Calculated properties

formula  symmetry  case  functional  remark  result
rutile titanium dioxide  -  manganese atom occupying a titanium lattice site, charge 0, spin 3/2, about D2h symmetry, nucleus: Ti with 6 O at 1.92 to 2.00 Å, 3.56 Å from the atom with the most spin, mean of 4 alike  r2SCAN on HSE06 geometries  -  Voronoi spin population of the atom 0.007 electrons
trigonal yttrium oxyfluoride  -  vanadium atom occupying an yttrium lattice site  hybrid DFT (HSE06)  less sure for a partly filled d or f shell; the carriers may be the host's own; a charge may not be stable; the host's gap may be too narrow; this method missed its lab check  (−/2−) level relative to the valence band maximum 6.02 eV; (−/2−) level's depth below the conduction band minimum 0.62 eV
O/Ir(111) with 15.7 O atoms nm⁻² adsorbed on the originally clean surface  -  0.76 nm² cell  r2SCAN+rVV10  a rebuilt layer, which a real surface needn't reach  pre-modification mean Bader charge of surface Ir that becomes bonded to 2 added O -0.07 e; post-modification mean Bader charge of surface Ir bound to 2 added O 0.57 e; mean interatomic distance, prior to modification, along the Ir–Ir back bonds that stay intact, for surface Ir binding 2 added O 2.698 angstrom; average length of the unbroken Ir–Ir back bonds after surface modification, for surface Ir atoms with 2 added O attached 2.729 angstrom
amorphous Ga-Zn oxide (Ga:Zn = 1:2)  -  O vacancy holding one H (charge 0; as H on metal; the missing O was bonded to 2 Ga and 1 Zn; nearest metals Zn at 1.6 Å, Ga at 1.9 Å, Ga at 2.1 Å, Zn at 3.1 Å and Zn at 3.5 Å)  DFT (r2SCAN)  not checked against measurements; a learned potential made the glass; this form is never the stable one in HSE06  root-mean-square width of the entire electron spin resonance spectrum arising from indium, gallium and hydrogen hyperfine interactions 81.4 mT; second-moment width √M$_2$ of the full In, Ga and H ESR hyperfine envelope omitting the nucleus with the largest share of M$_2$ 5.6 mT; spin participation ratio (as a fraction of a cell of about 160 atoms) 0.041
Mo(110)-(2×1) with 0.5 ML of O in threefold hollow sites  -  C atom (in C3H8N; bonded to 3 H and C) of reacted Zr(NEtMe)4 (split into C9H24N3Zr (on Mo and O) and C3H8N (on Mo)), coverage 0.55 per nm²  PBEsol ΔSCF on r2SCAN+rVV10 geometries  its lab check passed, but had no case like this; other products may be lower  C 1s core-level binding energy (CLBE, Fermi-level reference, aligned to one measured peak) 284.69 eV
In-O bond scission by aqueous HF$_2$⁻ in In(OH)$_2$(H$_2$O)-OSi(OH)$_3$ (a model cluster for In silicate)  -  3 further explicit waters, etchant at 1 mol/L, a path on which the metal first binds the new group  LC-ωPBE-D3(BJ)/SMD//B3LYP-D4  this method missed its lab check; the metal has fewer neighbors than in many solids, so may react far more easily than its film; the metal may hold too few waters; ωB97M-V's barriers on metals are below measured ones; forms with a further bridge, which can be much lower, were left out  overall free-energy barrier ΔG‡ (25 °C, largest climb from the reactants or any earlier minimum) 34.9 kJ mol⁻¹; log10 k (Eyring, per bond, k in s⁻¹, 25 °C, 1 M etchant) 6.7
amorphous oxide of In and Zn in the atomic ratio 1:5  -  O atom (bonded to 1 In and 4 Zn; to 4 Zn without the defect; 3.81 Å from the defect) at an O vacancy holding one H (charge -1; as H on metal; the missing O was bonded to 2 In and 2 Zn; nearest metals Zn at 1.8 Å, In at 2.3 Å, In at 2.4 Å, Zn at 2.7 Å and Zn at 3.6 Å)  HSE06 on r2SCAN geometries  such values missed their lab check; a learned potential made the glass; it may ionize in a larger cell; metals trap two of the electrons, and in HSE06 such forms are almost never as stable as charge +1  ¹⁷O quadrupole coupling C_Q (eQV_zz/h) 2.92 MHz
zinc-blende GaP  F-43m  Cu on Ga's site, charge -1, spin 1/2, about C1 symmetry, nucleus: Cu with 4 P at 2.29 to 2.30 Å, part of the defect and with the most spin  PBEsol on HSE06 geometries  not checked against measurements; rough, as it's sensitive to the k-mesh  copper-63 quadrupolar coupling constant -34.4 MHz
In-Ga-Zn oxide (amorphous, 1:2:1 metal atomic ratio)  -  Zn atom (bonded to 3 O and 1 H; to 4 O without the defect; 1.67 Å from the defect) at an O vacancy holding one H (charge -1; as H on metal; the missing O was bonded to 1 In, 1 Ga and 1 Zn; nearest metals Zn at 1.7 Å, Ga at 1.9 Å, In at 2.6 Å, Ga at 3.0 Å and Ga at 3.4 Å)  DFT (r2SCAN)  not checked against measurements; a learned potential made the glass; it may ionize in a larger cell; metals trap two of the electrons, and in HSE06 such forms are almost never as stable as charge +1; without the cell's charged background, about 0.2 eV higher per unit of positive charge; with the core hole its sign may differ  initial-state Zn 1s core-level binding energy shift relative to the Zn average in the defect-free film 0.17 eV; initial-state zinc 1s core-electron binding energy minus that of the same atom without the defect 0.63 eV
wurtzite GaN with Mg on 16.7% of the cation sites and Hf on 16.7% of the cation sites  -  (0001) film at +2% biaxial strain, one quasi-random Ga32Mg8Hf8N48 cell, lowest unconstrained path found for polarization reversal in 48 formula units  HSE06 on r2SCAN+rVV10 geometries  -  calculated VBM–CBM gap (at the transition state) 2.68 eV
amorphous InGaZnO4 (cooled at 3 K/ps)  -  O atom (bonded to 3 In and 1 Ga at 2.04 to 2.36 Å), defect-free, quenched sample 6  DFT (r2SCAN)  such values missed their lab check; a learned potential made the glass  ¹⁷O quadrupole coupling C_Q (eQV_zz/h) 1.33 MHz; EFG asymmetry parameter η 0.66
reaction HfCp2Cl* → HfCp2* + Cl* on Si-terminated HfSi(210) (axes b < c < a)  -  -  optB88-vdW//rev-vdW-DF2  the same calculation in rev-vdW-DF2 missed its lab check; the top lies below the separated reactants or products  E$_{TS}$ − E$_{IS}$, with the adsorbed reactant as initial state 0.62 eV
P-site-doped AlP (F-43m) with 7.6×10²⁰ Se atoms per cm³ (3.12% of that sublattice)  -  periodic array of neutral dopants, at the undoped r2SCAN lattice, no spin-orbit coupling  TASK on r2SCAN geometries  the same calculation in HSE06 missed its lab check  calculated band-gap change ΔE$_g$ for jellium electron doping of the pure host to the same carrier concentration -0.049 eV; optical effective mass of the undoped host with the same number of electrons added in a jellium background 0.400 mₑ; Drude plasma frequency of the pristine host with the same electron concentration and a uniform compensating background 1.62 eV
amorphous oxide of In and Zn in the atomic ratio 2:1  -  O atom (of a hydroxyl; neighbours Zn at 1.96 Å (which has 4 O), In at 2.18 Å (6 O); H at 0.979 Å; 0.98 Å from the defect) at interstitial H (charge +1; as a hydroxyl; nearest metals Zn at 2.4 Å, Zn at 2.5 Å, In at 2.6 Å, Zn at 2.6 Å and Zn at 3.0 Å)  LAK ΔSCF on r2SCAN geometries  a learned potential made the glass; without the cell's charged background, about 0.2 eV higher per unit of positive charge  core-electron binding energy shift ΔCEBE of O 1s from the O mean in the defect-free film 1.64 eV
perovskite cell of 8 KTaO$_3$ units with 6 of its tantalum atoms replaced by niobium  -  one quasi-random cell, stress-free, space group Cm  DFT-LDA  not checked against measurements; one mode may be slightly unstable  calculated VBM–CBM gap 1.86 eV
bare TiN(100)  -  surface Ti atom (bonded to 5 N, and to Co of the adsorbate; level with the adsorbate-free surface's top heavy atom) beside the adsorbed product of the step CCTBA → CO* + C11H10Co2O5* (CCTBA dissociates at its Co-C bond), coverage 0.86 per nm²  r2SCAN ΔSCF on r2SCAN+rVV10 geometries  its lab check passed, but had no case like this; the product may have lower forms  ΔBE(Ti 2p3/2) vs. the substrate peak 0.29 eV; ΔBE_initial(Ti 2p3/2) vs. substrate peak 0.38 eV; ΔBE_final(Ti 2p3/2) vs. substrate peak -0.09 eV
near-interface In_As in the HfO$_2$/In-terminated InAs(001) system  -  5.0 Å into the InAs from interface 2, the lower cation-terminated (001) face of InAs against HfO2, at a site bonded to 4 In  DFT (r2SCAN)  one site in one model; includes a wider rearrangement of the stack; the same calculation in HSE06 missed its lab check  effective correlation energy U for defect charge q = +2 0.21 eV
beta-silicon nitride  -  bismuth atom occupying a silicon lattice site, charge 0, spin 1/2, about Cs symmetry, nucleus: N with 2 Si at 1.67 to 1.69 Å and 1 Bi at 2.11 Å, with the most spin, mean of 2 alike  r2SCAN on HSE06 geometries  this charge is never the stable one; in a test radical the isotropic part was over 25% off the all-electron value  a$_{iso}$(¹⁴N) 60.7 MHz; ¹⁴N anisotropic hyperfine constant b (A∥ = a + 2b) 12.1 MHz
tungsten  Im$\bar{3}$m, no. 229  randomly placed Ta atoms on W sites, 6.0 per 100 lattice sites, atoms at rest, averaged over directions  LDA + Kubo-Greenwood on PBEsol geometries  the extrapolation to zero broadening is over 20% unsure; spin-orbit coupling, which is left out, would probably raise it  residual resistivity ρ$_0$ 1.8 micro-ohm cm; concentration-normalised residual resistivity of the defects 0.30 μΩ cm per % of sites
β-gallium oxide  C2/m, no. 12  zinc-titanium pair (Zn$_{\mathrm{Ga}}$–Ti$_{\mathrm{Ga}}$), charge +1, spin 1/2, on the Ga site with 4 O at a mean 1.84 Å and the Ga site with 6 O at a mean 2.00 Å, about C1 symmetry, nucleus: Ga with 4 O at 1.82 to 1.87 Å, 3.24 Å from the atom with the most spin  hybrid DFT (HSE06)  the isotropic part lacks core polarization  smallest-magnitude principal value of the ⁶⁹Ga hyperfine tensor -24.0 MHz; intermediate-magnitude principal value of the ⁶⁹Ga hyperfine tensor -25.5 MHz; principal value of A(⁶⁹Ga) with the greatest magnitude -25.9 MHz
diamond cubic silicon  -  manganese-gold pair (Mn$_{\mathrm{i}}$–Au$_{\mathrm{Si}}$), charge 0, spin 2, about Cs symmetry, nucleus: Si with 4 Si at 2.32 to 2.43 Å and 1 Mn at 2.50 Å, 2.5 Å from the atom with the most spin  hybrid DFT (HSE06)  sensitive to the k-mesh  Voronoi spin population of the atom 0.057 electrons; PAW-sphere s spin population of the atom -0.002 electrons; l = 1 component of the spin population in the atom's PAW sphere 0.010 electrons; d-projected spin magnetization within the atom's PAW sphere 0.008 electrons
reaction MoBr$_2$* + H* → MoBr* + HBr* on Si-terminated Mo$_5$Si$_3$(110)  -  -  rev-vdW-DF2  this method missed its lab check; no saddle, and the path may rise further; the top lies below the separated reactants or products  E$_a$ along the proposed path (from separately adsorbed reactants) 2.47 eV
F at the Se site of monolayer SnSe in its puckered, phosphorene-type phase (free-standing)  -  -  hybrid DFT (HSE06)  a lower bound, as the guest's own compounds aren't counted; not checked against measurements  E^f(q = 0) at the Sn-rich limit, F chemical potential set by gaseous F$_2$ -2.03 eV; E^f(q = 0) at the Se-rich limit, F chemical potential set by gaseous F$_2$ -1.24 eV
wurtzite AlN  P63mc  Zr on Al's site next to a vacancy of Al, charge +1, spin 3/2, about Cs symmetry, nucleus: Al with 4 N at 1.87 to 1.88 Å, 1.88 Å from the atom with the most spin, mean of 2 alike  hybrid DFT (HSE06)  the ground state is unsure; the isotropic part lacks core polarization  ²⁷Al isotropic hyperfine coupling constant -9.72 MHz; ²⁷Al anisotropic hyperfine constant b (A∥ = a + 2b) 0.36 MHz
monoclinic zirconia  -  vacancy-strontium pair (V$_{\mathrm{O}}$–Sr$_{\mathrm{Zr}}$), charge -1, spin 1/2, on the O site with 3 Zr at a mean 2.09 Å, about C1 symmetry, nucleus: Zr with 6 O at 2.07 to 2.18 Å, with the most spin  r2SCAN on HSE06 geometries  hardly checked against measurements for such a metal; the orbital term is left out, and may be large; the isotropic part lacks core polarization; in a test radical the isotropic part was over 25% off the all-electron value  axial hyperfine parameter b of ⁹¹Zr (defined by A∥ = a + 2b) -14.4 MHz
Ge(100)-(2×1):H, one H per surface dimer atom  -  reaction Ge-H* + Si2Cl6 → Ge-Cl* + SiH(SiCl3)Cl2 (ligand's swap with surface hydrogen; SiCl3 = trichlorosilyl), 1.28 nm² cell  r2SCAN+rVV10  not checked against measurements  E$_{ads}$ before reaction (negative = bound) -0.50 eV; E(separated products) − E(separated reactants) 0.17 eV; energy change from separated reactants to products still adsorbed on the surface -0.32 eV; desorption energy of the volatile product 0.49 eV
HF-mediated Si–Ge bond scission in the SiGe model cluster SiH$_2$(GeH$_3$)-GeH$_3$ in water  -  2 further explicit waters, etchant at 1 mol/L, associative path  PBE0-D3(BJ)/SMD//B3LYP-D4  this method missed its lab check; ωB97M-V's barriers for Ge and SiGe are far above those from measured etch rates  overall free-energy barrier ΔG‡ (25 °C, largest climb from the reactants or any earlier minimum) 107.5 kJ mol⁻¹; log10 k (Eyring, per bond, k in s⁻¹, 25 °C, 1 M etchant) -6.0
cobalt  P6$_3$/mmc, no. 194  in shear on (11-22) along [-1-123], other stresses relaxed  DFT (PBEsol)  -  net magnetisation per cell of 2 atoms at 14% shear deformation 3.22 Bohr magnetons; net magnetisation per cell of 2 atoms at 14.9% shear deformation 3.23 Bohr magnetons; net magnetisation per cell of 2 atoms at 15.8% shear deformation 3.23 Bohr magnetons; net magnetisation per cell of 2 atoms at 17.5% shear deformation 3.25 Bohr magnetons
OsAl  Pm-3m  free-standing 0.45 nm diameter [111] nanowire, 6 atoms per repeat, as Al3Os3, 300 K, current along the wire  DFT (r2SCAN)  not checked against measurements; another spin state competes  Sharvin conductance 4.00 G₀; specific ballistic conductance G$_b$/A 1.99 ×10¹⁵ S/m²; specific ballistic conductance (G/A) divided by its bulk value 1.44; conductivity relative to bulk at the same constant relaxation time 1.40
zinc-blende GaAs  F-43m  Se on As's site next to a vacancy of Ga, in its lowest form at each charge  DFT (r2SCAN)  the spin is unsure  lowest principal elastic dipole moment at charge 0 (positive sign: defect expands the lattice) -7.5 eV; intermediate principal elastic dipole component, charge 0 (sign convention: positive = expansive) -7.5 eV; largest principal value of the elastic dipole tensor in charge state 0 (positive for lattice expansion) 0.0 eV
Cr at the coincidence interface of Ru(0001) with N-terminated TiN(111)  -  one solute atom per 1.01 nm², matched at 16:13 surface cells, rotated by 13.9°, TiN strained by 0.3% and 0.3%  RPBE  the same calculation in r2SCAN missed its lab check; an idealized interface, with no sites tried inside the TiN  Rice-Wang change in work of separation per solute atom, solute on the TiN fracture surface (negative if embrittling) -0.19 eV
reaction Al(N(CH3)2)(EtCp)* → Al(N(CH3)2)* + (EtCp)* on Al-terminated Ni2Al3(10-11)  -  -  harmonic transition-state theory on optB88-vdW//rev-vdW-DF2  the same calculation in rev-vdW-DF2 missed its lab check on barriers  log10 k$_{fwd}$ (s⁻¹) at 200 °C 7.6; log10 k$_{fwd}$ (s⁻¹) at 300 °C 8.5; log10 k$_{fwd}$ (s⁻¹) at 400 °C 9.1; base-10 logarithm of the per-site reverse rate constant in s⁻¹ at 300 °C and unit coverages 6.2